H3Sn2PCO3Cl2 (space group #2), N_C, 1/4 substitution by HSE06 (remark: doubtful: it includes the strain energy of another functional's geometry) -> substitutional energy 1.43 eV
GeMnRhTi (space group #216), (110) slab, 12.6 Å thick by BEEF-vdW -> largest local magnetic moment (spin contribution) 2.866 μB
Cu3Ga2Y (space group #194), (10-10) slab, 10.6 Å thick by HISS -> mean density of states in a window of roughly ±0.2 eV centred on EF 0.303 states/eV per atom
PdSSn (space group #198), (001) slab, 12.2 Å thick by PBEsol -> valence band maximum below the vacuum level 4.95 eV
AuCaCuLa (space group #216), Eu_Ca, 1/8 substitution by PBEsol -> unit cell dimension a 7.206 angstrom, mean dopant–neighbour distance over the 8 closest atoms 3.131 angstrom, atomic volume change ΔΩ/Ω0 0.398 %
AlBGaInP4 (space group #6) by r2SCAN0 -> calculated band gap 2.03 eV
Cu2MoSe4 (space group #121) by rVV10 -> elastic stiffness coefficient c13 14.56 GPa, elastic stiffness coefficient c33 33.40 GPa, elastic stiffness coefficient c44 11.30 GPa, VRH Poisson's ratio 0.254
vanadium disilicide (space group #153) by r2SCAN+rVV10 -> mean density of states in a window of roughly ±0.4 eV centred on EF 0.441 states/eV per atom
As4In6PSb (space group #156), V_As⁰ (site 2 of 4), relative to the pure elements, supercell of 36 atoms by PBEsol (remark: doubtful) -> ΔEf 2.30 eV
AsRu5Ta2 (space group #55) by HSE06 -> mean density of states in a window of roughly ±0.4 eV centred on EF 0.287 states/eV per atom
ordered Mg0.75Zn0.25La (space group #123), V_La⁰ (8-fold site), relative to the pure elements, supercell of 32 atoms by r2SCAN+D3(BJ)+SOC (remark: doubtful: it includes the strain energy of another functional's geometry) -> ΔEf 1.98 eV
AuCa (space group #63), V_Ca⁰, 24-atom host supercell, Au-rich regime by r2SCAN+D3(BJ)-ATM+SOC (remark: doubtful: it includes the strain energy of another functional's geometry) -> ΔEf 0.98 eV
ordered Hf0.5Ti0.5S2 (space group #12), ultrathin sheet, 2 ML by LDA -> valence band maximum below the vacuum level 6.21 eV
Fr2MgSe2 (space group Ibam) by PET-MAD-S 1.6 (machine-learned potential) -> volume per atom 38.5 A^3/atom
TlCu3Se2, (100) film, about 14 Å thick, with S for the outermost Se by PBEsol (remark: doubtful: the gap is so narrow that the bands may be crossed or inverted) -> calculated direct band gap 0.217 eV
CaSn2 (space group #166), (11-20) slab, 6.6 Å thick by LDA -> mean density of states in a window of roughly ±0.2 eV centred on EF 0.858 states/eV per atom
ordered Zn0.5Cd0.5As2 (space group #22) by SOGGA -> volume per atom 22.3 A^3/atom
Sc3HfZr2Ru3Ir3 (space group Imm2) by PBEsol -> volume per atom 16.5 A^3/atom
ordered Sn0.5Ge0.5Te (space group #8), (010) slab, 6.4 Å thick by PBEsol -> surface energy 0.42 J m-2
Cl6KMnSb (space group #149), Cu_i⁰, supercell size: 27 atoms by RS-DDH (remark: doubtful) -> calculated largest Eg near the Fermi energy 2.642 eV
InLaMgSr (space group #216), (110) slab, 14.0 Å thick by PBEsol -> surface energy 0.69 J m-2
dinickel boride (space group #140), S_B, 1/8 substitution by HSE06 -> mean density of states in a window of roughly ±0.4 eV centred on EF 0.317 states/eV per atom
Ca2GaPt4Si3 (space group #115), Pt_Si⁰ (5-fold site), relative to the pure elements, supercell of 40 atoms by HSE06 (remark: doubtful: it includes the strain energy of another functional's geometry) -> ΔEf 1.07 eV
Ni4Pd5 (space group #71), (010) slab, 8.0 Å thick by PBEsol -> magnetic moment per atom 0.57 Bohr magnetons per atom
CdSb2Sr2 (space group #36) by HSE12 -> calculated direct band gap 1.450 eV
NbPtS6Sn (space group #156), Sn_i⁰, supercell size: 36 atoms by TASK -> mean density of states in a window of roughly ±0.4 eV centred on EF 0.207 states/eV per atom
C49 zirconium disilicide, (100) slab, 5.5 Å thick by PBEsol -> calculated band gap 0.00 eV; vs lab value: bulk ZrSi2 (Cmcm): band gap 0 eV (metallic, no gap)
Cu2MgSnTe4 (space group #121), Bi_Sn, 1/4 substitution by mTASK -> calculated largest Eg near the Fermi energy 0.521 eV, calculated occupied-unoccupied gap 0.000 eV
MgPbS2 (space group #166), (11-20) slab, 7.8 Å thick by r2SCAN+rVV10 -> calculated band gap 2.33 eV
MgI2 (space group P3m1) by PBEsol+D3(BJ) (remark: doubtful) -> effective mass of electrons 0.63 mₑ
CsK2Cl3 (space group Immm), (010) surface, 9.8 Å film by vdW-DF-C09 -> valence band maximum below the vacuum level 5.59 eV
MnS2 (space group R-3m) by r2SCAN+rVV10 -> largest local magnetic moment (spin contribution) 3.107 μB, M_orb for the most magnetic atomic species 0.003 μB; vs lab value: MnS2 (pyrite, Pa-3): ordered moment 5 μB (for Mn)